DFT results

crystal & symmetry & case & method & p contribution to the site's PAW-sphere spin magnetisation [electrons] \\
\hline
monoclinic hafnium oxide & No. 14 & Lu–Ti defect pair (Lu$_\text{Hf}$–Ti$_\text{Hf}$), charge +2, spin 3/2, about C1 symmetry, nucleus: O with 2 Hf at 2.12 to 2.23 Å and 1 Lu at 2.29 Å, 5.08 Å from the atom with the most spin & HSE06 & 0.644 \\